Calculated properties

With DD-PBE0 on HSE06 geometries, we obtain for an oxygen vacancy neighboring magnesium substituting for hafnium in m-hafnium oxide (charge +1, spin 1/2, on the O site with 3 Hf at a mean 2.08 Å, about C1 symmetry, nucleus: Hf with 7 O at 2.04 to 2.26 Å, 4.62 Å from the atom with the most spin) (remark: this charge is never the stable one; the isotropic part lacks core polarization) an isotropic hyperfine coupling constant of ¹⁷⁷Hf of 2.93 MHz and an axial part (A∥ − A_iso)/2 of the ¹⁷⁷Hf hyperfine tensor of 1.01 MHz.